First-principles data

Calculations on InCuAgHf [F-43m, no. 216] with DFT (PBEsol) yield an elastic Debye temperature of 237.7 K. With HSE06 hybrid DFT, we obtain for AlCd2NaS4 [I-42m, no. 121] an elastic Debye temperature of 260.0 K. With DFT (PBEsol), we obtain for ZnCa2O2ClBr [I4mm, no. 107] an elastic Debye temperature of 350.8 K. Calculations on KHClI [Pm, no. 6] with DFT (PBEsol) yield an elastic Debye temperature of 108.1 K. Calculations on PbTa2O6 (lead metatantalate) [C2/m, no. 12] with HSE06 hybrid DFT yield an elastic Debye temperature of 331.4 K. Calculations on Mn2V [I4/mmm, no. 139] with HSE06 hybrid DFT yield an elastic Debye temperature of 652.0 K. Calculations on TiYN2 [R-3m, no. 166] with HSE06 hybrid DFT yield an elastic Debye temperature of 765.2 K. With MACE-MPA-0 (machine-learned potential), we obtain for Sn5Si3 [Pm, no. 6] an elastic Debye temperature of 233.8 K. With DFT (PBEsol), we obtain for Pb3Rh5 [Cmmm, no. 65] an elastic Debye temperature of 272.2 K. Calculations on MoTa3Si2 [Cmmm, no. 65] with DFT (PBEsol) yield an elastic Debye temperature of 305.6 K. With DFT (PBEsol), we obtain for VTiC2 [R3m, no. 160] an elastic Debye temperature of 851.7 K. With GFN1-xTB (tight binding), we obtain for Ga4PAs2Sb [Amm2, no. 38] an elastic Debye temperature of 279.6 K.